Simulation summary

cubic thallium silver hafnium sulfide TlAg3HfS4 (P-43m, no. 215)
functional: r2SCAN+rVV10
average Bader volume of Tl: 35.2 Å^3
average Bader volume of Ag: 24.2 Å^3
average Bader volume of Hf: 13.7 Å^3
average Bader volume of S: 29.4 Å^3

AgIn4GaSe8 (P-42m)
functional: r2SCAN+rVV10
average Bader volume of Ag: 23.5 Å^3
average Bader volume of In: 21.0 Å^3
average Bader volume of Ga: 14.9 Å^3
average Bader volume of Se: 33.1 Å^3

tetragonal intermetallic Au4In3Sn (I4/mmm, no. 139)
functional: DFT-r2SCAN
average Bader volume of Au: 26.4 Å^3
average Bader volume of In: 19.1 Å^3
average Bader volume of Sn: 20.6 Å^3

trigonal magnesium rhodium plutonium oxide MgRhPuO6 (P-31c, no. 163)
functional: r2SCAN+U
average Bader volume of Mg: 4.8 Å^3
average Bader volume of Rh: 11.1 Å^3
average Bader volume of Pu: 13.1 Å^3
average Bader volume of O: 12.6 Å^3

LaMgSn (P63/mmc)
functional: DFT-r2SCAN
average Bader volume of La: 26.8 Å^3
average Bader volume of Mg: 11.8 Å^3
average Bader volume of Sn: 47.7 Å^3

trigonal barium vanadium fluoride Ba2V2F11 (P32, no. 145)
functional: r2SCAN+U
average Bader volume of Ba: 24.9 Å^3
average Bader volume of V: 7.3 Å^3
average Bader volume of F: 15.2 Å^3

CrSnSe4 (C2/m)
functional: r2SCAN+rVV10
average Bader volume of Cr: 10.5 Å^3
average Bader volume of Sn: 16.6 Å^3
average Bader volume of Se: 28.3 Å^3

trigonal TlSrIO6 (P312, no. 149)
functional: DFT-r2SCAN
average Bader volume of Tl: 16.3 Å^3
average Bader volume of Sr: 18.2 Å^3
average Bader volume of I: 8.5 Å^3
average Bader volume of O: 15.8 Å^3